DFT results

crystal	case	method	remark	result
gaseous CoCl2(NH3)	name: amminedichlorocobalt	ωB97M-V//ωB97X-D3(BJ)	-	Co 3d component of the MO emptied upon vertical ionization 80 %; Cl 3p component of the MO emptied upon vertical ionization 14 %; Co 4s component of the MO emptied upon vertical ionization 5 %; r_rms (ionized orbital, vertical ionization) 1.2 Å
gaseous CoCl2(OH)	name: dichloro(hydroxo)cobalt	ωB97M-V//ωB97X-D3(BJ)	-	Co 3d component of the MO emptied upon vertical ionization 91 %; Co 4s component of the MO emptied upon vertical ionization 6 %; r_rms (ionized orbital, vertical ionization) 0.8 Å
gaseous CoMe(CO)3	name: tricarbonyl(methyl)cobalt	ωB97M-V//ωB97X-D3(BJ)	a ground state's spin is unsure	Co 3d component of the MO emptied upon vertical ionization 88 %; Co 4s component of the MO emptied upon vertical ionization 8 %; r_rms (ionized orbital, vertical ionization) 0.9 Å